Crystal  Symmetry  Functional  Adsorption energy of H2O at a cation site [eV]  Adsorption energy of NH3 at a cation site [eV]  Relative energy of adsorption ΔE_ad(H2O) − ΔE_ad(NH3) at a surface metal or metalloid ion [eV]
(001)-oriented NiTi11O24 surface  #12  r2SCAN  -0.94  -1.12  0.18